{"formula": "second intermediate (Int2) in aqueous H3PO4/H3O⁺ cleavage of the Si-O bond in the Si(OSiH3)(OH)F-OSiH3 SiO2 cluster model", "case": "3 further explicit waters, etchant at 1 mol/L, its parts already together, associative path; at this point: adduct", "xc": "B3LYP-D4/C-PCM", "Si-O bond distance (bond to the leaving group) [Å]": 1.981}